Calculated properties

* Al$_{6}$Ru$_{3}$Ti (Amm2): PBE electronic DOS in a window of about ±0.2 eV centered on the Fermi energy 0.419 states/eV per atom